First-principles data

When a complex of fluorine incorporated on the oxygen sublattice and titanium incorporated on the zirconium sublattice in monoclinic ZrO₂ (charge -1, spin 1, on the O site with 3 Zr at a mean 2.09 Å, about C1 symmetry, nucleus: Zr with 7 O at 2.09 to 2.27 Å, 3.28 Å from the atom with the most spin) is calculated with HSE06 (remark: hardly checked against measurements for such a metal; the isotropic part is numerically unsure by about 3 MHz; the isotropic part lacks core polarization), the ⁹¹Zr Fermi contact term A_iso is 1.55 MHz.

When adsorbed CHOH on Ir(211) bearing 1.6 preadsorbed 1,1,1,5,5,5-hexafluoroacetylacetonate (hfac) groups per nm² (1.82 nm² cell, hfac: hexafluoroacetylacetonate) is calculated with r2SCAN+rVV10//rev-vdW-DF2 (remark: the same calculation in rev-vdW-DF2 missed its lab check on clean surfaces), the formation energy referenced to gas-phase CH₄, H₂O and H₂ is 0.40 eV.

We ran harmonic transition-state theory on optB88-vdW//rev-vdW-DF2 on the reaction Al(CH3CH(CH2)CH3)3* → Al(CH3CH(CH2)CH3)2* + CH3CH(CH2)CH3* on Al/Sc-terminated Al3Sc(111) precovered with 10.3 Sc per nm² (periodic surface cell of 2.03 square nanometres) (remark: the same calculation in rev-vdW-DF2 missed its lab check on clean surfaces' barriers; the surface itself rearranges; no saddle was found on the path; may be too fast, as any rise to the separated fragments isn't counted) and found that its log₁₀ of the forward rate constant kf (s⁻¹) at 200 °C is 11.1, its log₁₀ of the forward rate constant kf (s⁻¹) at 300 °C is 11.7, its log₁₀ of the forward rate constant kf (s⁻¹) at 400 °C is 12.1 and its base-10 logarithm of the reactive sticking coefficient at 300 °C is 0.0.

We ran HSE06 on tungsten incorporated on the zinc sublattice in MgZnO₂ in Pmc2₁ (atomically ordered alloy) and found that its nearest-neighbour distance dNN of W (neighbour: O), charge +4 is 1.81 Å, its off-center displacement of W (charge state +4) is 0.25 Å, its nearest-neighbour distance dNN of W (neighbour: O), charge +3 is 1.84 Å, its off-center displacement of W (charge state +3) is 0.31 Å, its nearest-neighbour distance dNN of W (neighbour: O), charge +2 is 1.93 Å and its off-center displacement of W (charge state +2) is 0.33 Å.

We ran r²SCAN on heavily doped ZnSe (F-43m) with 3.12% substitution of Se by As ([As] = 6.9×10²⁰ cm⁻³) (periodic charge-neutral doping, pristine r2SCAN lattice constants, SOC not included) (remark: not checked against measurements) and found that its Ev(doped) − Ev(undoped) for the lowest sublevel of the split edge is -0.377 eV, its Bloch spectral weight of the lowest level of the split VBM is 19 %, its doping-induced shift of the second-lowest VBM-derived level is 0.189 eV and its spectral weight (SW) of the second lowest of the levels split from the top of the valence band is 80 %.

When a surface F atom (bonded to Hf; accepting an H bond from O; 1.5 Å below the adsorbate-free surface's top heavy atom) beside intact adsorbed acetic acid on amorphous HfO2 with 6.7 F per nm² (coverage 0.84 per nm²) is calculated with HSE06 ΔSCF on r2SCAN+rVV10 geometries (remark: its lab check passed, but had no case like this; one small patch, and a learned potential made the glass; the surface is metastable, as it has a lower form; at best metastable, as a reacted form is lower; a bond of the surface opens), the BE(F 1s) relative to E_vac of the surface prior to adsorption (single-line experimental calibration) is 690.90 eV.

When an O atom (bonded to 2 In and 2 Zn; 3.80 Å from the defect) at an O vacancy holding two H (charge +2; as one H on metal and a hydroxyl; the missing O was bonded to 4 In; nearest metals In at 1.9 Å, In at 2.0 Å, In at 2.4 Å, In at 2.6 Å and In at 3.3 Å) in a-In-Zn-O (cation ratio In:Zn = 2:1) is calculated with LAK on r2SCAN geometries (remark: such values missed their lab check; a learned potential made the glass; includes a lasting rearrangement of the glass), the ¹⁷O C_Q is -2.54 MHz.

We ran PBEsol on HSE06 geometries on Zn on Al's site next to interstitial H in alpha-Al2O3 in R-3c (charge +1, spin 1/2, about C1 symmetry, nucleus: O with 3 Al at 1.87 to 1.90 Å and 1 Zn at 2.23 Å, 2.63 Å from the atom with the most spin) and found that its Fermi contact hyperfine coupling a_iso of ¹⁷O is -6.70 MHz, its uniaxial hyperfine constant b of the oxygen-17 nucleus (A∥ = a + 2b) is -9.06 MHz, its ¹⁷O quadrupole coupling constant is 2.68 MHz and its net spin within the atom's Voronoi cell is 0.056 electrons.

We ran r2SCAN+rVV10 on the reaction N2H4 → NH2* + NH2* (dissociative adsorption) on bare Re(0001) surface (1.05 nm² simulation cell) and found that its TS bond length of the N–N bond that is cleaved is 1.87 Å and its lower bound on the imaginary frequency of the transition state is 490 1/cm.

When the second transition state in the aqueous cleavage of the Ge-O bond of Ge(OH)2F-OSiH3 (a cluster model of SiGe's oxide) by OH⁻ (3 further explicit waters, etchant at 1 mol/L, associative path; at this point: H transfer) is calculated with ωB97M-V/SMD//B3LYP-D4, the WBI(Ge–O_leaving) is 0.67, the partial charge on the central Ge from IAO population analysis is 1.73 e and the leaving-oxygen IAO charge is -1.00 e.

When an O atom (bonded to 3 Ga at 1.82 to 1.94 Å) in non-crystalline In–Ga–Zn oxide with [In]:[Ga]:[Zn] = 1:4:1 (defect-free, melt-quenched sample 5) is calculated with r²SCAN (remark: such values missed their lab check; a learned potential made the glass), the ¹⁷O C_Q is 6.71 MHz and the asymmetry parameter η of the electric field gradient tensor is 0.16.

When oxygen at an interstitial site in MoP in P-6m2 (in equilibrium with H₂O and H₂ at 1 bar each, compound phases excluded) is calculated with RPBE on rescaled r2SCAN geometries (remark: not checked against measurements), the base-10 logarithm of the solid solubility of oxygen at 100 °C in atoms per matrix atom is -42.7, the base-10 logarithm of the solid solubility of oxygen at 400 °C in atoms per matrix atom is -24.8 and the base-10 logarithm of the solid solubility of oxygen at 800 °C in atoms per matrix atom is -16.3.

We ran r2SCAN + T-matrix and Boltzmann transport on rhenium incorporated on the carbon sublattice in zinc-blende SiC (defect charge +1, 2S = 2, Re in a relaxed off-centre position, n_def = 1×10²⁰ cm⁻³, phonon-carrier scattering not included) (remark: this method missed its lab check on dopants that give free carriers; the defect's scattering is probably a little low; leaves out scattering by the defect's spin or reorientation) and found that its mean inverse phonon lifetime at 2 THz from defect-induced force-constant changes alone is 0.17 ns⁻¹, its mean inverse phonon lifetime at 3 THz from defect-induced force-constant changes alone is 0.98 ns⁻¹, its mean inverse phonon lifetime at 4 THz from defect-induced force-constant changes alone is 3.8 ns⁻¹, its mean inverse phonon lifetime at 6 THz from defect-induced force-constant changes alone is 40 ns⁻¹, its mean inverse phonon lifetime at 8 THz from defect-induced force-constant changes alone is 190 ns⁻¹ and its mean inverse phonon lifetime at 12 THz from defect-induced force-constant changes alone is 140 ns⁻¹.

When the gas-phase reaction MoH2Cp2 + Si(NH2)(OSiH3)3 → MoH(NH2)Cp2 + SiH(OSiH3)3 (second reactant: a molecular model of an amino group on oxide; surface modeled: silicon oxynitride) is calculated with r2SCAN-D4//ωB97X-D3(BJ) (remark: not checked against measurements), the molar reaction enthalpy ΔrH at T = 298 K is 135.3 kJ/mol.

We ran rev-vdW-DF2//r2SCAN+rVV10 on the ligand transfer F* + TiBr4 → Br* + TiFBr3, which hands Br to a top Si atom (originally bonded to 3 O and 1 F) on F-covered α-cristobalite SiO₂(101), 4.9 F per nm² (in-plane supercell area: 1.63 nm2) (remark: not checked against measurements) and found that its adsorption energy of the reactant in the initial state, negative when bound is -0.30 eV, its ΔEr from isolated reactants to desorbed products is 0.38 eV, its reaction energy to the adsorbed products, referenced to the separated reactants, excluding desorption is 0.01 eV and its product desorption energy is 0.37 eV.

When the reaction In-O + HBr → In-Br + H-O of one molecule with one In-O bond in In₂O₃ glass (for one 2.23 Å In–O linkage taken as typical, its attacked In having 6 bonds to O and its outgoing O bridging 4 In at 101°, 103° and 114° to the linkage) is calculated with r2SCAN+rVV10 (remark: this method missed its lab check on reaction energies; a learned potential made the glass; other bonds change too; the search is unsure in glasses with a metal; the molecule falls apart with no barrier; the attacked bond doesn't fully break; the gap nearly closes, so one determinant may be unreliable), the reaction Gibbs energy at 25 °C and 1 bar partial pressure of each gas is 2.17 eV, the reaction Gibbs energy at 400 °C and 1 bar partial pressure of each gas is 2.80 eV and the reaction Gibbs energy at 900 °C and 1 bar partial pressure of each gas is 3.63 eV.

When the etch step (*Ge)GeBr3 + HBr(g) → *GeH + GeBr4(g) (HBr breaking the last Ge-Ge back bond; once the site has reacted with 2 Br2) on (2×1)-reconstructed Ge(100) surface with each dimer atom capped by a single Br (lateral cell size: 1.28 nm²) is calculated with HSE06-D3(BJ)//r2SCAN+rVV10 (remark: r2SCAN+rVV10 missed its lab check on barriers; a barrierless path may exist; a higher saddle may lie on the way; includes the strain of a crowded layer; other bonds change too; the saddle covers only a later part of the step), the Ea from the start of the path is 0.85 eV and the transition-state energy relative to the separated reactants is -0.18 eV.

We ran HSE06-D3(BJ)//r2SCAN+rVV10 on the reaction 2 N (adatoms) → N2(g) (desorption of a group V dimer) at two adatoms in neighbouring hollows (bare N and bare N) on clean Al0.25Ga0.75N(0001) with N adatoms (not counting the cost of moving one adatom there from the 2×2 pattern, 1.04 nm² cell) (remark: not checked against measurements; one random arrangement of the alloy) and found that its reaction energy to the separated products is 0.45 eV.

We ran HSE06 on r2SCAN geometries on GaAlAs₂ (space group P-4m2) in which Te replaces 3.12% of the As atoms (6.8×10²⁰ cm⁻³) (non-SOC calculation, ordered alloy host at its undoped r2SCAN lattice constants, periodic neutral impurity array) (remark: not checked against measurements; the sampled k-points may miss some valleys) and found that its EF relative to the CB edge is 0.381 eV.

When an In atom (bonded to 6 O; 3.91 Å from the defect) at an O vacancy holding one H (charge -1; as H on metal; the missing O was bonded to 3 In; nearest metals In at 1.8 Å, In at 2.1 Å, In at 2.4 Å, In at 3.4 Å and In at 3.6 Å) in a-In-Zn-O (cation ratio In:Zn = 5:1) is calculated with r²SCAN (remark: not checked against measurements; a learned potential made the glass; it may ionize in a larger cell; metals trap two of the electrons, and in HSE06 such forms are almost never as stable as charge +1; without the cell's charged background, about 0.2 eV higher per unit of positive charge; with the core hole its sign may differ), the initial-state In 1s binding energy relative to the average for indium in the defect-free film is -0.39 eV and the ΔEB(In 1s, initial state) with respect to the same site in the defect-free cell is -0.28 eV.

When a Si dangling bond (backed by three Si, a centre of the Pb family) with added F near the interface of SiO₂/Si(001) (model 2) (1.3 Å from interface 2 on the Si side) is calculated with HSE06 (remark: one site in one model; the site was built around H, so may be tight; a lower structure may be missing; not checked against measurements), the fluorine binding energy (positive when bound, relative to the free atom) for a charge-conserving reaction at q = 0 is 5.38 eV, the binding energy Eb with respect to a free F atom (EF at the Si VBM, Eb > 0 if bound) is 5.38 eV, the F detachment energy to a free atom (electron chemical potential at Si midgap, positive if bound) is 5.38 eV and the binding energy relative to an isolated F atom with the Fermi level at the Si conduction band minimum (positive = bound) is 4.98 eV.

We ran harmonic transition-state theory on rev-vdW-DF2 on *HCOOH → *HCOO + *H on CH₂CHCHCH₂*-precovered Mo(110), 1.8 CH₂CHCHCH₂* nm⁻² (periodic surface cell of 1.12 square nanometres) (remark: this method missed its lab check on clean surfaces' barriers; the layer has a lower arrangement that the search missed) and found that its log₁₀ of the forward rate constant kf (s⁻¹) at 200 °C is 9.2, its log₁₀ of the forward rate constant kf (s⁻¹) at 300 °C is 9.9, its log₁₀ of the forward rate constant kf (s⁻¹) at 400 °C is 10.4 and its log₁₀(k_−1/s⁻¹), reverse step, per site with θ = 1 for each reacting adsorbate, T = 300 °C is -3.6.

When the ligand transfer F* + CH3OH → OCH3* + HF, which hands OCH3 to a top Zn atom (originally bonded to 4 F and 1 O) on fluorinated wz-ZnO(10-10), 11.9 F nm⁻² (in-plane supercell area: 1.34 nm2) is calculated with r2SCAN+rVV10 (remark: the surface is metastable, as it has a lower form), the equilibrium length of the newly formed O-Zn bond in the optimized product structure is 1.94 Å.

We ran HSE06 on r2SCAN geometries on an O atom (of a hydroxyl; neighbours Ga at 1.86 Å (which has 4 O), Ga at 2.00 Å (5 O); H at 0.979 Å; 0.98 Å from the defect) at interstitial H (charge -1; as a hydroxyl; nearest metals Ga at 2.4 Å, Ga at 2.6 Å, Ga at 2.9 Å, Zn at 3.0 Å and Ga at 3.1 Å) in a-Ga-Zn-O (cation ratio Ga:Zn = 2:1) (remark: such values missed their lab check; a learned potential made the glass; metals trap two of the electrons) and found that its ¹⁷O C_Q is 7.72 MHz and its asymmetry parameter η of the electric field gradient tensor is 0.61.